Computed values

crystal & symmetry & case & method & result \\
\hline
AgZnF3 & Pm-3m & - & HSE06 hybrid DFT & calculated minimum direct energy gap 4.57 eV \\
CaDyV2O6 & P21 & - & r2SCAN+U & mean atomic volume 11.0 A^3/atom \\
LiScS2 & I41/amd & - & r2SCANh & mean atomic volume 17.8 A^3/atom \\
double perovskite Ba2LuO6Ru & - & - & HSE06 hybrid DFT & saturation magnetic polarisation J_s 0.00 T \\
S5Sn2Tl2 & C2/c & - & DFT (PBE) & E_f -0.40 eV per atom \\
K9Sb7Y4 & R3m & - & r2SCAN meta-GGA & mean atomic volume 43.3 A^3/atom \\
Bi6KRh & R-3 & - & r2SCAN meta-GGA & mean atomic volume 32.2 A^3/atom \\
F6Na2NiPd & Pc & - & r2SCAN+U & mean atomic volume 12.7 A^3/atom \\
BiRbS2 & R-3m & - & HSEsol & mean atomic volume 27.8 A^3/atom \\
B4IrW & Pmmn & no spin & r2SCAN meta-GGA & mean atomic volume 9.3 A^3/atom \\
AlNaO6Pd2 & R3 & - & r2SCAN+rVV10 & magnetization M 0.00 Bohr magnetons per atom \\
AuCl2Tl & Cmme & - & r2SCAN meta-GGA & ρ 6.63 g cm⁻³; decomposition energy (negative if stable) 28 meV/atom; E_coh per atom 2.78 eV per atom \\
Rb2TcI6 & I4/m & - & r2SCAN+rVV10 & ρ 4.82 g cm⁻³; decomposition energy (negative if stable) -55 meV/atom; E_coh per atom 2.83 eV per atom \\
Co2P2Y & I4/mmm & - & r2SCAN meta-GGA & bulk modulus B_0 156 GPa \\
manganese(IV) fluoride (MnF4) & Fdd2 & - & a test of r2SCAN+rVV10's magnetic order (no splitting calculated) & mean altermagnetic spin-splitting energy calculated with the HSE06 hybrid functional 0.000 eV \\
BrClFr6Te2 & P4mm & - & r2SCAN+rVV10 & calculated minimum direct energy gap 1.81 eV \\